{"compound": "O-deficient site (V_O) with added N close to the a-HfO2/a-InGa3Zn2O8 interface", "system": "2.0 Å from interface 1 on the amorphous HfO2 side", "method": "r2SCAN", "remark": "one site in one model; one charge is only metastable; includes a wider rearrangement of the stack; the same calculation in HSE06 missed its lab check", "E_t − E_v (+4/+3), a-InGa3Zn2O8 [eV]": 2.18, "E_t − E_v (+4/-1), a-InGa3Zn2O8 [eV]": 1.84, "E_t − E_v (+3/+2), a-InGa3Zn2O8 [eV]": 2.32, "E_t − E_v (+1/0), a-InGa3Zn2O8 [eV]": 2.00}
{"compound": "V_Ga in the near-interface region of an amorphous Al2O3/amorphous InGa3Zn2O8 heterostructure", "system": "2.2 Å from interface 1 on the amorphous InGa3Zn2O8 side", "method": "HSE06", "remark": "one site in one model; includes a wider rearrangement of the stack; this method missed its lab check", "E_t − E_v (+1/0), a-InGa3Zn2O8 [eV]": 1.07, "E_t − E_v (0/-1), a-InGa3Zn2O8 [eV]": 1.49}